DFT results

OH-terminated m-HfO₂(1̄11) (terminal OH: 2.3 nm⁻², bridging OH: 2.3 nm⁻²), surface Hf atom (bonded to 6 O, and to C of the adsorbate; 1.6 Å below the adsorbate-free surface's top heavy atom) beside intact adsorbed pyrrole, adsorption density 0.76 nm⁻² by HSE06 ΔSCF on r²SCAN+rVV10 geometries (remark: its lab check passed, but had no case like this; its calibration, in a metal, may not carry over; less sure for a transition metal in a compound) -> Hf 4f7/2 XPS binding energy referred to the vacuum level of the surface before adsorption and calibrated to a single measured peak 21.50 eV